According to detailed balance with unit sticking on rev-vdW-DF2, Hdmap adsorbed on Si-terminated NiSi2(111) (Hdmap: 1-dimethylamino-2-propanol) (remark: this method missed its lab check on binding energies) has a log10 of the desorption rate constant in s⁻¹ (200 °C) of 7.6, a log10 of the desorption rate constant in s⁻¹ (300 °C) of 9.3 and a log10 of the desorption rate constant in s⁻¹ (400 °C) of 10.4.